crystal & symmetry & method & modulus of rigidity (G) [GPa] & elastic modulus [GPa] & Poisson ratio (ν) & ρ [g/cm³] & bulk modulus B [GPa] & universal anisotropy index A^U \\
\hline
TiCuIn & Cmcm & DFT-r2SCAN & 54.4 & 140 & 0.29 & 7.65 & 110 & 0.81 \\